Calculated properties

We ran r2SCAN on Sc2TcZn (Fm-3m, No. 225) and found that its net spin moment is 0.0 Bohr magnetons per atom. When Cu2SiTe3 (Imm2) is calculated with r2SCAN+rVV10, the net spin moment is 0.0 Bohr magnetons per atom. We ran r2SCAN on AlPN2 (P21, No. 4) and found that its net spin moment is 0.0 Bohr magnetons per atom. When Cs4TeS5 (Pmn21, No. 31) is calculated with r2SCAN+rVV10, the net spin moment is 0.0 Bohr magnetons per atom. When MoO3·H2O (Cmc21, No. 36) is calculated with r2SCAN+D4, the net spin moment is 0.0 Bohr magnetons per atom. When NaGaSi (P4/nmm, No. 129) is calculated with r2SCAN, the net spin moment is 0.0 Bohr magnetons per atom. When CuTe (F-43m, No. 216) is calculated with PBE, the net spin moment is 0.0 Bohr magnetons per atom. We ran r2SCAN+rVV10 on BaCd3O4 (I-42m) and found that its net spin moment is 0.0 Bohr magnetons per atom. We ran PBE on CrB-type CaSi and found that its net spin moment is 0.0 Bohr magnetons per atom. We ran r2SCAN+rVV10 on AgMgScI6 (R3) and found that its net spin moment is 0.0 Bohr magnetons per atom. We ran r2SCAN+rVV10 on ThSnO3 (P4/nmm) and found that its net spin moment is 0.0 Bohr magnetons per atom. We ran PBEsol on PtCuBe2 (Fm-3m) and found that its net spin moment is 0.0 Bohr magnetons per atom.